At the r2SCAN level, Mo on the Ni site at the Σ3 (112)[1-10] symmetric tilt grain boundary of CsCl-type NiAl (4.98 solute atoms per nm²) shows a nearest-neighbor Mo-Al distance (shortest) of 2.45 angstrom, a nearest-neighbor Mo-Ni distance (shortest) of 2.79 angstrom, a Bader-analysis charge state of the molybdenum solute (negative = electrons gained) of -2.15 e and an additional expansion perpendicular to the boundary plane vs. the clean boundary of 0.24 angstrom.